[DFT-PBEsol] Ag2CdPbTe4 in No. 121: minimum optical phonon frequency ω_min at the Γ point (imaginary modes negative) = 28.41 cm⁻¹
[hybrid DFT (HSE06)] Y2B2O4SeS in No. 8: theoretical electronic band gap = 3.56 eV
[r2SCAN+D3(BJ)] Mo3SnS6Se2 in P3m1 (remark: without LO-TO splitting): highest Γ-point phonon frequency = 448 cm⁻¹
[DFT-PBEsol] Pb5CdS6 in No. 12: minimum optical phonon frequency ω_min at the Γ point (imaginary modes negative) = 47.93 cm⁻¹